| compound | symmetry | case | theory | remark | result |
|---|---|---|---|---|---|
| IGZO (InGaZnO4) | P2/m, monoclinic | point defect Rh_Ga, with its cations ordered, net spin 2 μB at charge 0 and 1 μB at charge -1 | HSE06 + one-dimensional multiphonon theory | from an extrapolated curve; other routes probably dominate; such values missed their lab check badly, and real capture can be far faster | σ_p (direct multiphonon, 300 K, q = -1) 7.9e-24 cm²; σ_p (direct multiphonon, 450 K, q = -1) 4.3e-22 cm²; hole capture coefficient C_p at room temperature by direct multiphonon capture, initial charge state -1 6.4e-17 cm³/s; E_a of the hole-capture cross-section σ_p(T) around 300 K (initial charge state q = -1) 0.23 eV |
| monoclinic hafnium oxide | P21/c, monoclinic | point defect N_i, net spin 0 μB at charge +1 and 1 μB at charge 0, in a metastable form at charge 0 | DD-r2SCAN + one-dimensional multiphonon theory with HSE06 coupling | depends on the cell's size; the carrier changes its orbital on the way; from an extrapolated curve; near or past the s-wave limit, so it only shows fast capture; such values missed their lab check badly, and real capture can be far faster | electron capture cross section by direct multiphonon emission at room temperature for the defect in charge state +1 7.2e-13 cm² |
| β-silicon nitride | - | point defect Ta_Si, net spin 0 μB at charge +1 and 1 μB at charge 0 | r2SCAN + one-dimensional multiphonon theory with HSE06 coupling | other routes probably dominate; such values missed their lab check badly, and real capture can be far faster | electron capture cross section by direct multiphonon emission at room temperature for the defect in charge state +1 8.8e-21 cm²; σ_p (direct multiphonon, 300 K, q = 0) 4.3e-23 cm² |
| gallium nitride (GaN) | - | point defect Pt_Ga, net spin 3 μB at charge 0 and 2 μB at charge -1 | r2SCAN + one-dimensional multiphonon theory with HSE06 coupling | the carrier changes its orbital on the way; from an extrapolated curve; such values missed their lab check badly, and real capture can be far faster | electron capture cross section by direct multiphonon emission at room temperature for the defect in charge state 0 2.5e-15 cm² |